First-principles data

r2SCAN gives Hf6RuIr5 (P2/m) a n(Hf 5d) per atom summed over filled states of 2.9, a barycentre of the filled part of the Hf 5d band referenced to the Fermi energy of -3.47 eV, a n(Ru 4d) per atom summed over filled states of 7.4, a barycentre of the filled part of the Ru 4d band referenced to the Fermi energy of -2.81 eV, a n(Ir 5d) per atom summed over filled states of 7.9 and a barycentre of the filled part of the Ir 5d band referenced to the Fermi energy of -3.61 eV.

r2SCAN predicts that monoclinic BeCl4LiRb (P21/m, no. 11) has a n(Rb 4p) per atom summed over filled states of 6.0, an occupied Rb 4p band centre relative to the VBM of -9.10 eV, a n(Cl 3p) per atom summed over filled states of 5.5 and an occupied Cl 3p band centre relative to the VBM of -1.78 eV.

r2SCAN predicts that orthorhombic Ag2BaCa2 (Cmc21, no. 36) has a n(Ba 5p) per atom summed over filled states of 6.0, a barycentre of the filled part of the Ba 5p band referenced to the Fermi energy of -14.45 eV, a n(Ag 4d) per atom summed over filled states of 9.9 and a barycentre of the filled part of the Ag 4d band referenced to the Fermi energy of -5.02 eV.

r²SCAN+rVV10 gives C8H6N2O3S (P212121) a n(N 2p) per atom summed over filled states of 2.7, an occupied N 2p band centre relative to the VBM of -4.50 eV, a n(S 3p) per atom summed over filled states of 2.7 and an occupied S 3p band centre relative to the VBM of -4.73 eV.

r²SCAN+U predicts that bustamite-type CaFeO6Si2 has a n(Fe 3d) per atom summed over filled states of 6.2, an occupied Fe 3d band centre relative to the VBM of -3.35 eV, a n(Si 3p) per atom summed over filled states of 0.9, an occupied Si 3p band centre relative to the VBM of -6.43 eV, a n(O 2p) per atom summed over filled states of 5.2 and an occupied O 2p band centre relative to the VBM of -4.69 eV.

r2SCAN predicts that YFeRh4Ga2 (P4/mmm) has a n(Y 4d) per atom summed over filled states of 2.2, a barycentre of the filled part of the Y 4d band referenced to the Fermi energy of -3.24 eV, a n(Fe 3d) per atom summed over filled states of 6.4, a barycentre of the filled part of the Fe 3d band referenced to the Fermi energy of -3.98 eV, a n(Rh 4d) per atom summed over filled states of 8.4 and a barycentre of the filled part of the Rh 4d band referenced to the Fermi energy of -2.78 eV.

r2SCAN predicts that tetragonal C6CuFeN6Rb2 (I4/mmm, no. 139) has a n(C 2p) per atom summed over filled states of 2.5, an occupied C 2p band centre relative to the VBM of -3.98 eV, a n(N 2p) per atom summed over filled states of 3.8 and an occupied N 2p band centre relative to the VBM of -3.84 eV.

r²SCAN+rVV10 gives orthorhombic Ag4S5SeTe2 (Amm2, no. 38) a n(Ag 4d) per atom summed over filled states of 9.7, a barycentre of the filled part of the Ag 4d band referenced to the Fermi energy of -3.98 eV, a n(Te 5s) per atom summed over filled states of 1.9, a barycentre of the filled part of the Te 5s band referenced to the Fermi energy of -12.14 eV, a n(Te 5p) per atom summed over filled states of 3.3 and a n(Se 4p) per atom summed over filled states of 4.8.